Ni (Fm-3m), free-standing (100) nanofilm (thickness 0.52 nm), 3-atomic-layer-thick film by r2SCAN on rescaled PBEsol geometries => max. site magnetic moment 0.80 Bohr magnetons, min. on-site moment μ_min (negative if antiparallel to μ_max) 0.73 Bohr magnetons, net total of the atom-resolved magnetic moments (3-atom cell) 2.33 Bohr magnetons
Co (P63/mmc), (0001) cleavage through a layer of substitutional Pt on Co sites, 1 Pt per 4 primitive in-plane unit cells (planar density 4.78 × 10¹⁴ cm⁻²), electrically neutral cell, fracture plane between layers initially 1.98 Å apart by DFT-PBEsol => largest site magnetic moment with the two halves pulled rigidly apart by 0.25 Å 1.75 Bohr magnetons, largest site magnetic moment with the two halves pulled rigidly apart by 0.45 Å 1.76 Bohr magnetons, largest site magnetic moment with the two halves pulled rigidly apart by 0.52 Å 1.77 Bohr magnetons, largest site magnetic moment with the two halves pulled rigidly apart by 0.65 Å 1.77 Bohr magnetons, largest site magnetic moment with the two halves pulled rigidly apart by 0.9 Å 1.78 Bohr magnetons, largest site magnetic moment with the two halves pulled rigidly apart by 1.4 Å 1.78 Bohr magnetons
Mo3Al (Pm-3n), freestanding nanowire (growth direction [111], diameter 0.74 nm), wire stoichiometry Al6Mo18, 24 atoms in the 1D unit cell by RPBE on rescaled r2SCAN geometries (remark: functionals differ widely on its moments) => max. site magnetic moment 0.00 Bohr magnetons
CoSi (P213), free-standing (100) nanofilm (thickness 0.66 nm), thickness 12 atomic layers, each face terminated by Co and Si and cut 0.87 Å above the subsurface Co/Si layer, ordered Cl adatoms on the top face only, areal density 5.2 nm⁻² by PBEsol on rescaled r2SCAN geometries (remark: a lower magnetic state may have been missed; functionals differ widely on its moments) => max. site magnetic moment 0.39 Bohr magnetons, min. on-site moment μ_min (negative if antiparallel to μ_max) -0.13 Bohr magnetons, net total of the atom-resolved magnetic moments (13-atom cell) 0.14 Bohr magnetons
OsSi (Pm-3m), free-standing (100) nanofilm (thickness 3.09 nm), 21 atomic planes thick, silicon outermost on each side by DFT-r2SCAN (remark: magnetic here, unlike the bulk, perhaps spuriously; functionals differ widely on its moments; another spin state competes) => max. site magnetic moment 0.14 Bohr magnetons, min. on-site moment μ_min (negative if antiparallel to μ_max) -0.14 Bohr magnetons, net total of the atom-resolved magnetic moments (21-atom cell) 0.00 Bohr magnetons
Ti (P63/mmc), free-standing (0001) nanofilm (thickness 1.86 nm), 8-atomic-layer-thick film by RPBE on rescaled r2SCAN geometries (remark: functionals differ widely on its moments) => max. site magnetic moment 0.71 Bohr magnetons, min. on-site moment μ_min (negative if antiparallel to μ_max) -0.14 Bohr magnetons, net total of the atom-resolved magnetic moments (8-atom cell) 1.20 Bohr magnetons
MoP (P-6m2), free-standing (11-20) nanofilm (thickness 0.65 nm), slab of 4 atomic layers, ordered O adlayer (5.6 atoms/nm²) on the top surface by RPBE on rescaled r2SCAN geometries (remark: a lower magnetic state may have been missed; functionals differ widely on its moments) => max. site magnetic moment 0.14 Bohr magnetons, min. on-site moment μ_min (negative if antiparallel to μ_max) -0.01 Bohr magnetons, net total of the atom-resolved magnetic moments (9-atom cell) 0.18 Bohr magnetons